LAK ΔSCF on r2SCAN geometries predicts that a Ti atom (bonded to 5 N at 1.93 to 2.12 Å; 2.4 Å from the defect's centre; 0.3 Å into the electrode from the electrode's outer plane) at an O vacancy (2.1 Å into the amorphous HfO2 from the electrode's outer plane) in a stack of sandwich of non-crystalline HfO2 between TiN(001) slabs (oxygen content raised by 5.2 atoms per nm²) (remark: atoms' shifts narrowly missed their lab check; one small model of the interface; the stack has a lower, rebuilt form) has a core-level Ti 2p3/2 binding energy (from the Fermi level, calibrated to one measured line) of 455.26 eV and a core-level Ti 2p binding-energy shift (relative to the mean line inside the electrode without the defect) of 0.33 eV.
r2SCAN ΔSCF on r2SCAN+rVV10 geometries predicts that a surface Ti atom (bonded to 5 N, and to Cl of the adsorbate; 0.1 Å above the adsorbate-free surface's top heavy atom; one of 2 alike) beside reacted Cl2 (split into 2 × Cl (on Ti)) on clean (100) surface of TiN (adsorbate coverage of 0.86 per nm²) (remark: its lab check passed, but had no case like this; its calibration, in a metal, may not carry over; other products may be lower) has a core-level Ti 2p3/2 binding energy (from the Fermi level, calibrated to one measured line) of 455.35 eV.
PBEsol ΔSCF on r2SCAN+rVV10 geometries predicts that a surface Ti atom (bonded to 8 Si, and to Cl and Ta of the adsorbate; level with the adsorbate-free surface's top heavy atom; one of 2 alike) beside intact adsorbed TaCl5 on clean (001) face of TiSi2 in the C54 structure (adsorbate coverage of 0.64 per nm²) (remark: its lab check passed, but had no case like this; the thin slab distorts; the surface is metastable, as it has a lower form; its calibration, in a metal, may not carry over; at best metastable, as a reacted form is lower) has a core-level Ti 2p3/2 binding energy (from the Fermi level, calibrated to one measured line) of 453.93 eV.